Computed values

According to r2SCAN+rVV10, Br3 Lu1 [R-3] has a mh* (ab plane) of 3.5 m₀ and a hole effective mass along c of 0.62 m₀.
According to r2SCAN+rVV10, C11H11ClN2O [P2_1] has a b-axis hole mass mh,b of 4.7 m₀ and a valence-band hole effective mass at an angle of 24° to a of 16 m₀.
At the r2SCAN+U+rVV10 level, TlYCo2Cl8 [R-3] shows a mh* (ab plane) of 5.5 m₀.
At the DFT (r2SCAN) level, EuReN3 [C2/c] shows a hole effective mass perpendicular to the bc plane of 15 m₀, a b-axis hole mass mh,b of 16 m₀ and a hole effective mass along c of 41 m₀.
According to r2SCAN+U+rVV10, Cl6 Co1 Sb1 Tl1 [P312] has a mh* (ab plane) of 3.0 m₀ and a hole effective mass along c of 1.7 m₀.
At the r2SCAN+rVV10 level, Se6 U1 Zr2 [P-31m] shows a mh* (ab plane) of 0.79 m₀ and a hole effective mass along c of 13 m₀.
At the DFT (r2SCAN) level, Y6CmO12 [R-3] shows a mh* (ab plane) of 3.6 m₀ and a hole effective mass along c of 16 m₀.
According to r2SCAN+rVV10, C12H19BO3 [P-1] has a valence-band hole effective mass at an angle of 7° to the reciprocal axis a* of 9.5 m₀ and an effective hole mass at 14 degrees from the direction perpendicular to the a–c plane of 20 m₀.
According to DFT (r2SCAN), Ce5 Li5 N12 Si4 [P-4b2] has a hole effective mass along c of 49 m₀.
According to r2SCAN+rVV10, Ba3FeUS6 [R-3c] has a mh* (ab plane) of 15 m₀ and a hole effective mass along c of 5.4 m₀.
At the r2SCAN+rVV10 level, Mg1 Rb1 Sc1 Se3 [P2_1/m] shows a valence-band hole effective mass at an angle of 13° to the reciprocal axis a* of 0.54 m₀, a b-axis hole mass mh,b of 1.6 m₀ and a hole effective mass at 13° from the c axis of 2.1 m₀.
At the r2SCAN+rVV10 level, Br3 Eu1 K1 [Cmcm] shows a hole effective mass along c of 19 m₀ and a hole effective mass along the a axis of 21 m₀.
According to r2SCAN+rVV10, C10H10N5O6V [P-1] has an effective hole mass at 20 degrees from the direction perpendicular to the a–c plane of 3.0 m₀, a valence-band hole effective mass at an angle of 23° to a of 8.5 m₀ and a hole effective mass mh* at 16° to the [1−11] axis of 20 m₀.
At the r2SCAN+rVV10 level, Sb4O5F2 [P21/c] shows a valence-band hole effective mass at an angle of 17° to the reciprocal axis a* of 0.49 m₀, a b-axis hole mass mh,b of 0.89 m₀ and a hole effective mass at 17° from the c axis of 1.4 m₀.
At the DFT (r2SCAN) level, Ca5As3F [I4/mcm] shows a mh* (ab plane) of 0.37 m₀ and a hole effective mass along c of 1.8 m₀.
At the DFT (r2SCAN) level, Pr4N2Se3 [C2/c] shows a b-axis hole mass mh,b of 0.89 m₀, a hole effective mass mh* at 14° to the [10−1] axis of 1.1 m₀ and a hole effective mass mh* at 23° to the [101] axis of 2.3 m₀.